DFT results

We ran DFT (r2SCAN) on a randomly substituted solid solution of Co0.5Cr0.5Si [P2_13, #198] and found that its mixing enthalpy ΔH_mix is 40.3 meV per atom, its mixing enthalpy interaction parameter is 0.323 eV per shared site, its net spin moment m_s is 0.26 μB/atom, its ρ is 6.06 g/cc and its relative volume of mixing ΔV_mix/V_Vegard is 0.4 %.